NaAgIrCl₆ (space group P3̄1c) / HSE06 / computed VBM–CBM gap: 0.83 eV
RbNa₂BeF₆ (space group C2/c) / HSE06 / computed VBM–CBM gap: 3.57 eV